tetragonal Ru5CoNi2 (I4/mmm, tetragonal) by PBEsol => volume 12.3 Å³/atom
cubic LuNi4Cu3O12 (Im-3, cubic) by PBEsol => volume 9.0 Å³/atom